First-principles data

Compound; System; Method; Remark; NQCC C_Q for ¹⁷O [MHz]
amorphous InGaZnO4 of low density (5.53 g/cm³); "O atom (bonded to 2 In, 1 Ga and 1 Zn; 3.59 Å from the defect) at an O vacancy (charge +2; the missing O was bonded to 2 In and 1 Zn; nearest metals Zn at 2.8 Å, In at 2.9 Å, Zn at 3.2 Å, In at 3.3 Å and Ga at 3.6 Å)"; HSE06 on r2SCAN geometries; "such values missed their lab check; a learned potential made the glass"; -2.66